When amorphous silicon aluminum oxynitride (Si0.82Al0.18O0.378N1.021) is calculated with r2SCAN+rVV10 (remark: a learned potential made the glass; this method failed its lab check; its conductivities tend to be low), the Allen–Feldman κ at 100 K is 0.480 W/m·K, the Allen–Feldman κ at 150 K is 0.774 W/m·K, the Allen–Feldman κ at 200 K is 1.00 W/m·K, the Allen–Feldman κ at 250 K is 1.17 W/m·K, the Allen–Feldman κ at 400 K is 1.48 W/m·K and the Allen–Feldman κ at 500 K is 1.58 W/m·K.
When amorphous Hf66Ta21Si13 oxide is calculated with r2SCAN+rVV10 (remark: a learned potential made the glass; this method failed its lab check; its conductivities tend to be low), the Allen–Feldman κ at 600 K is 0.845 W/m·K.
We ran r2SCAN+rVV10 on amorphous Ta0.85Al0.15Ox (remark: a learned potential made the glass; this method failed its lab check; its conductivities tend to be low) and found that its Allen–Feldman κ at 600 K is 0.800 W/m·K.
We ran r2SCAN+rVV10 on amorphous silicon zirconium strontium magnesium oxynitride (Si0.56Zr0.23Sr0.16Mg0.05O0.648N0.761) (remark: a learned potential made the glass; this method failed its lab check; its conductivities tend to be low) and found that its Allen–Feldman κ at 100 K is 0.382 W/m·K, its Allen–Feldman κ at 150 K is 0.538 W/m·K, its Allen–Feldman κ at 200 K is 0.651 W/m·K, its Allen–Feldman κ at 250 K is 0.735 W/m·K, its Allen–Feldman κ at 400 K is 0.882 W/m·K and its Allen–Feldman κ at 500 K is 0.934 W/m·K.
When amorphous Se0.54As0.23Sb0.23 is calculated with r2SCAN+rVV10 (remark: a learned potential made the glass; this method failed its lab check; its conductivities tend to be low), the Allen–Feldman κ at 100 K is 0.144 W/m·K, the Allen–Feldman κ at 150 K is 0.152 W/m·K, the Allen–Feldman κ at 200 K is 0.156 W/m·K, the Allen–Feldman κ at 250 K is 0.158 W/m·K, the Allen–Feldman κ at 400 K is 0.160 W/m·K and the Allen–Feldman κ at 500 K is 0.160 W/m·K.
We ran r2SCAN+rVV10 on amorphous In78Zn13Sn9 oxide (remark: a learned potential made the glass; this method failed its lab check; its conductivities tend to be low) and found that its Allen–Feldman κ at 600 K is 0.918 W/m·K.
We ran r2SCAN+rVV10 on amorphous Hf70Sc30 oxynitride with 50% N (remark: a learned potential made the glass; this method failed its lab check; its conductivities tend to be low) and found that its Allen–Feldman κ at 600 K is 0.944 W/m·K.
When amorphous Hf0.52Al0.32Zr0.16O1.84 is calculated with r2SCAN+rVV10 (remark: a learned potential made the glass; this method failed its lab check; its conductivities tend to be low), the Allen–Feldman κ at 100 K is 0.386 W/m·K, the Allen–Feldman κ at 150 K is 0.555 W/m·K, the Allen–Feldman κ at 200 K is 0.689 W/m·K, the Allen–Feldman κ at 250 K is 0.789 W/m·K, the Allen–Feldman κ at 400 K is 0.958 W/m·K and the Allen–Feldman κ at 500 K is 1.01 W/m·K.
When amorphous Ga–Ge–O (28.6 at.% Ga, 9.5 at.% Ge and 61.9 at.% O) is calculated with r2SCAN+rVV10 (remark: a learned potential made the glass; this method failed its lab check; its conductivities tend to be low), the Allen–Feldman κ at 100 K is 0.452 W/m·K, the Allen–Feldman κ at 150 K is 0.605 W/m·K, the Allen–Feldman κ at 200 K is 0.706 W/m·K, the Allen–Feldman κ at 250 K is 0.775 W/m·K, the Allen–Feldman κ at 400 K is 0.885 W/m·K and the Allen–Feldman κ at 500 K is 0.919 W/m·K.
When amorphous Zn0.52Ga0.48O1.24 is calculated with r2SCAN+rVV10 (remark: a learned potential made the glass; this method failed its lab check; its conductivities tend to be low), the Allen–Feldman κ at 600 K is 0.878 W/m·K.
When amorphous In0.8Zr0.12Hf0.08Ox is calculated with r2SCAN+rVV10 (remark: a learned potential made the glass; this method failed its lab check; its conductivities tend to be low), the Allen–Feldman κ at 100 K is 0.457 W/m·K, the Allen–Feldman κ at 150 K is 0.608 W/m·K, the Allen–Feldman κ at 200 K is 0.714 W/m·K, the Allen–Feldman κ at 250 K is 0.786 W/m·K, the Allen–Feldman κ at 400 K is 0.896 W/m·K and the Allen–Feldman κ at 500 K is 0.928 W/m·K.
When amorphous C0.65B0.18N0.17 (density 2.546 g/cm³) is calculated with r2SCAN+rVV10 (remark: a learned potential made the glass; this method failed its lab check; its conductivities tend to be low), the Allen–Feldman κ at 600 K is 2.88 W/m·K.
When amorphous Ti0.29Te0.71Ox is calculated with r2SCAN+rVV10 (remark: a learned potential made the glass; this method failed its lab check; its conductivities tend to be low), the Allen–Feldman κ at 100 K is 0.331 W/m·K, the Allen–Feldman κ at 150 K is 0.442 W/m·K, the Allen–Feldman κ at 200 K is 0.521 W/m·K, the Allen–Feldman κ at 250 K is 0.578 W/m·K, the Allen–Feldman κ at 400 K is 0.672 W/m·K and the Allen–Feldman κ at 500 K is 0.702 W/m·K.
We ran r2SCAN+rVV10 on amorphous Se0.52As0.39Te0.09 (remark: a learned potential made the glass; this method failed its lab check; its conductivities tend to be low) and found that its Allen–Feldman κ at 600 K is 0.151 W/m·K.
When amorphous SiNH (atomic ratio Si:N:H = 46:40:14, density 2.864 g/cm³) is calculated with r2SCAN+rVV10 (remark: a learned potential made the glass; this method failed its lab check; its conductivities tend to be low), the Allen–Feldman κ at 100 K is 0.458 W/m·K, the Allen–Feldman κ at 150 K is 0.711 W/m·K, the Allen–Feldman κ at 200 K is 0.896 W/m·K, the Allen–Feldman κ at 250 K is 1.03 W/m·K, the Allen–Feldman κ at 400 K is 1.26 W/m·K and the Allen–Feldman κ at 500 K is 1.34 W/m·K.
We ran r2SCAN+rVV10 on amorphous Si53Y24Zr23 oxynitride with 30% N (remark: a learned potential made the glass; this method failed its lab check; its conductivities tend to be low) and found that its Allen–Feldman κ at 600 K is 0.964 W/m·K.
We ran r2SCAN+rVV10 on amorphous Te0.44S0.37Ge0.19 (remark: a learned potential made the glass; the alloy has partly unmixed; this method failed its lab check; its conductivities tend to be low) and found that its Allen–Feldman κ at 600 K is 0.141 W/m·K.
When amorphous Si0.54B0.4Li0.06O1.71 is calculated with r2SCAN+rVV10 (remark: a learned potential made the glass; this method failed its lab check; its conductivities tend to be low), the Allen–Feldman κ at 100 K is 0.401 W/m·K, the Allen–Feldman κ at 150 K is 0.553 W/m·K, the Allen–Feldman κ at 200 K is 0.664 W/m·K, the Allen–Feldman κ at 250 K is 0.747 W/m·K, the Allen–Feldman κ at 400 K is 0.903 W/m·K and the Allen–Feldman κ at 500 K is 0.964 W/m·K.
We ran r2SCAN+rVV10 on amorphous Ti0.88Pb0.12Ox (remark: a learned potential made the glass; this method failed its lab check; its conductivities tend to be low) and found that its Allen–Feldman κ at 600 K is 1.21 W/m·K.
We ran r2SCAN+rVV10 on amorphous Sb20Si16Se64 (remark: a learned potential made the glass; this method failed its lab check; its conductivities tend to be low) and found that its Allen–Feldman κ at 100 K is 0.127 W/m·K, its Allen–Feldman κ at 150 K is 0.136 W/m·K, its Allen–Feldman κ at 200 K is 0.140 W/m·K, its Allen–Feldman κ at 250 K is 0.142 W/m·K, its Allen–Feldman κ at 400 K is 0.145 W/m·K and its Allen–Feldman κ at 500 K is 0.145 W/m·K.
When amorphous Si0.34Ge0.33Se0.33 is calculated with r2SCAN+rVV10 (remark: a learned potential made the glass; this method failed its lab check; its conductivities tend to be low), the Allen–Feldman κ at 600 K is 0.247 W/m·K.
We ran r2SCAN+rVV10 on amorphous silicon aluminum zirconium oxynitride (Si0.51Al0.39Zr0.1O0.921N0.589) (remark: a learned potential made the glass; this method failed its lab check; its conductivities tend to be low) and found that its Allen–Feldman κ at 100 K is 0.455 W/m·K, its Allen–Feldman κ at 150 K is 0.694 W/m·K, its Allen–Feldman κ at 200 K is 0.874 W/m·K, its Allen–Feldman κ at 250 K is 1.01 W/m·K, its Allen–Feldman κ at 400 K is 1.24 W/m·K and its Allen–Feldman κ at 500 K is 1.32 W/m·K.
When amorphous Te0.54Ga0.26Sb0.2 is calculated with r2SCAN+rVV10 (remark: a learned potential made the glass; this method failed its lab check; its conductivities tend to be low), the Allen–Feldman κ at 600 K is 0.148 W/m·K.
When amorphous silicon lanthanum zirconium oxynitride (Si0.5La0.39Zr0.11O1.313N0.328) is calculated with r2SCAN+rVV10 (remark: a learned potential made the glass; this method failed its lab check; its conductivities tend to be low), the Allen–Feldman κ at 100 K is 0.349 W/m·K, the Allen–Feldman κ at 150 K is 0.467 W/m·K, the Allen–Feldman κ at 200 K is 0.550 W/m·K, the Allen–Feldman κ at 250 K is 0.609 W/m·K, the Allen–Feldman κ at 400 K is 0.710 W/m·K and the Allen–Feldman κ at 500 K is 0.744 W/m·K.
When amorphous Si0.55Ca0.2Zr0.17B0.08O1.76 is calculated with r2SCAN+rVV10 (remark: a learned potential made the glass; this method failed its lab check; its conductivities tend to be low), the Allen–Feldman κ at 600 K is 0.867 W/m·K.
We ran r2SCAN+rVV10 on amorphous In69Sn19W7Mg5 oxide (remark: a learned potential made the glass; this method failed its lab check; its conductivities tend to be low) and found that its Allen–Feldman κ at 600 K is 0.830 W/m·K.
When amorphous Te0.5Ge0.44Se0.06 is calculated with r2SCAN+rVV10 (remark: a learned potential made the glass; this method failed its lab check; its conductivities tend to be low), the Allen–Feldman κ at 100 K is 0.150 W/m·K, the Allen–Feldman κ at 150 K is 0.156 W/m·K, the Allen–Feldman κ at 200 K is 0.159 W/m·K, the Allen–Feldman κ at 250 K is 0.160 W/m·K, the Allen–Feldman κ at 400 K is 0.162 W/m·K and the Allen–Feldman κ at 500 K is 0.162 W/m·K.
When amorphous Ta0.67Ba0.33O2 is calculated with r2SCAN+rVV10 (remark: a learned potential made the glass; this method failed its lab check; its conductivities tend to be low), the Allen–Feldman κ at 600 K is 0.576 W/m·K.
When amorphous CH (atomic ratio C:H = 51:49, density 2.168 g/cm³) is calculated with r2SCAN+rVV10 (remark: a learned potential made the glass; the glass is under strong stress; this method failed its lab check; its conductivities tend to be low), the Allen–Feldman κ at 600 K is 1.85 W/m·K.
When amorphous Al56Hf33Si11 oxynitride with 50% N is calculated with r2SCAN+rVV10 (remark: a learned potential made the glass; this method failed its lab check; its conductivities tend to be low), the Allen–Feldman κ at 100 K is 0.345 W/m·K, the Allen–Feldman κ at 150 K is 0.521 W/m·K, the Allen–Feldman κ at 200 K is 0.664 W/m·K, the Allen–Feldman κ at 250 K is 0.773 W/m·K, the Allen–Feldman κ at 400 K is 0.963 W/m·K and the Allen–Feldman κ at 500 K is 1.03 W/m·K.
We ran r2SCAN+rVV10 on amorphous hafnium aluminum oxynitride (Hf0.65Al0.35O0.73N0.73) (remark: a learned potential made the glass; this method failed its lab check; its conductivities tend to be low) and found that its Allen–Feldman κ at 100 K is 0.359 W/m·K, its Allen–Feldman κ at 150 K is 0.504 W/m·K, its Allen–Feldman κ at 200 K is 0.624 W/m·K, its Allen–Feldman κ at 250 K is 0.718 W/m·K, its Allen–Feldman κ at 400 K is 0.879 W/m·K and its Allen–Feldman κ at 500 K is 0.931 W/m·K.
We ran r2SCAN+rVV10 on amorphous SiNH (atomic ratio Si:N:H = 64:31:5, density 2.608 g/cm³) (remark: a learned potential made the glass; this method failed its lab check; its conductivities tend to be low) and found that its Allen–Feldman κ at 600 K is 0.978 W/m·K.